{"formula": "SrMg2Rh", "sg": "R3m", "xc": "DFT-PBEsol", "Θ_D (elastic) [K]": 234.4}
{"formula": "Y2Al3S6", "sg": "C2", "xc": "DFT (r2SCAN)", "avg. distance from Al to its 6 NNs [Å]": 2.574, "avg. distance from Y to its 6 NNs [Å]": 2.778}
{"formula": "KNaMg2P2", "sg": "P4mm", "case": "point defect Va_P^× (site 1 of 2), 24-atom cell", "xc": "HISS", "calculated highest occupied to lowest unoccupied eigenvalue gap [eV]": 0.000}
{"formula": "Fe2NiAs", "sg": "I4/mmm", "case": "point defect P_As, 1 in 9", "xc": "r²SCAN+rVV10", "DOS within ~0.4 eV of E_F [states/eV per atom]": 0.408, "spin polarisation in the vicinity of the Fermi level [%]": -15.01, "net μ_spin per cell [μB]": 53.1, "max. atomic spin moment m_s [μB]": 2.865}
{"formula": "Ti2ZnN", "sg": "P6_3/mmc", "xc": "DFT (LDA)", "DOS within ~0.4 eV of E_F [states/eV per atom]": 0.566}
{"formula": "Ti3Nb3Al10", "sg": "Cmmm", "case": "Hf substituting for Nb (next to 12 Al), 1 in 6", "xc": "DFT (r2SCAN)", "lattice constant a [Å]": 7.850, "b [Å]": 16.69, "lattice constant c [Å]": 3.928, "average distance from the impurity site to the 12 nearest atoms [Å]": 2.870, "change in average atomic volume [%]": 0.858}
{"formula": "Sr2CrNbO6", "sg": "C2/m", "case": "point defect F_O (5-fold site), 1 in 18", "xc": "N12", "remark": "not the ground state", "net μ_spin per cell [μB]": 7.999, "max. atomic spin moment m_s [μB]": 2.478}
{"formula": "KLiAgVO4", "sg": "I-4", "xc": "PBE0", "calculated band gap [eV]": 4.85}
{"formula": "Ag6SnSb", "sg": "P4/mmm", "case": "point defect Ga_Sn, 1 in 4", "xc": "PET-OMat-S (machine-learned potential)", "energy of substitution [eV]": 0.06}
{"formula": "Ba2Sc2CuAgSe6", "sg": "Pm", "xc": "hybrid DFT (HSE06)", "volume per atom [A^3/atom]": 25.6}
{"formula": "Mg2Rh", "sg": "Cmcm", "case": "point defect Va_Mg^× (12-fold site), 36-atom cell", "xc": "hybrid DFT (HSE06)", "DOS within ~0.4 eV of E_F [states/eV per atom]": 0.243}
{"formula": "Nb5In", "sg": "P4/mmm", "case": "(110) surface, 9.6 Å film", "xc": "HISS", "calculated band gap [eV]": 0.00}
{"formula": "Sc3TaPt12", "sg": "P4/mmm", "xc": "DFT (r2SCAN)", "DOS within ~0.4 eV of E_F [states/eV per atom]": 0.436}
{"formula": "Al6P2As3Sb", "sg": "P3m1", "case": "point defect P_Sb^×, 48-atom cell, from the pure elements", "xc": "optB88-vdW", "remark": "doubtful: it includes the strain energy of another functional's geometry", "defect formation enthalpy ΔH_f [eV]": -1.57}
{"formula": "Fe2PtNi", "sg": "I4/mmm", "case": "point defect Va_Ni^×, 32-atom cell", "xc": "hybrid DFT (HSE06)", "DOS within ~0.4 eV of E_F [states/eV per atom]": 0.386, "spin polarisation in the vicinity of the Fermi level [%]": -51.49, "net μ_spin per cell [μB]": 59.29, "max. atomic spin moment m_s [μB]": 3.389}
{"formula": "RuPdSb", "sg": "F-43m", "xc": "hybrid DFT (HSE06)", "isotropic Poisson ratio (VRH)": 0.357, "v_L (polycrystal) [km/s]": 4.879, "polycrystalline shear wave velocity [km/s]": 2.299, "Θ_D (elastic) [K]": 293.0}
{"formula": "Nb5Fe(100) surface", "sg": "Cmmm", "case": "9.1 Å film", "xc": "DFT (r2SCAN)", "DOS within ~0.2 eV of E_F [states/eV per atom]": 0.983, "spin polarisation in the vicinity of the Fermi level [%]": 4.38, "max. atomic spin moment m_s [μB]": 2.111}
{"formula": "SrBe2PAs(100) surface", "sg": "I4mm", "case": "5.6 Å film", "xc": "DFT (LDA)", "remark": "doubtful: it includes the strain energy of another functional's geometry", "surface energy per unit area [J/m^2]": 1.30}
{"formula": "Mg4Ag3(100) surface", "sg": "I4/mmm", "case": "8.3 Å film", "xc": "MS-PBEl", "remark": "doubtful: it includes the strain energy of another functional's geometry", "surface energy per unit area [J/m^2]": 1.04}
{"formula": "SrAu2AgGe", "case": "(010) slab, about 9 Å thick ({100} on the underlying tetragonal axes), with Sn for the outermost Ge", "xc": "SOGGA", "E_vac − E_F [eV]": 3.64}
{"formula": "Ba3Pt7Ga2(100) surface", "sg": "C2/m", "case": "13.8 Å film", "xc": "hybrid DFT (HSE06)", "DOS within ~0.2 eV of E_F [states/eV per atom]": 0.288}
{"formula": "HfZrS3Te", "sg": "Pm", "case": "isolated sheet, 1 layer", "xc": "HSE06+D3", "conduction band minimum below the vacuum level [eV]": 4.84}
{"formula": "RhPtCu2(11-20) surface", "sg": "R3m", "case": "4.0 Å film", "xc": "HSE12", "remark": "doubtful: it includes the strain energy of another functional's geometry", "surface energy per unit area [J/m^2]": 1.88}
{"formula": "BaPd2Ge", "sg": "P6_3/mmc", "case": "point defect Va_Ge^×, 32-atom cell", "xc": "r²SCAN+SOC", "DOS within ~0.4 eV of E_F [states/eV per atom]": 0.529}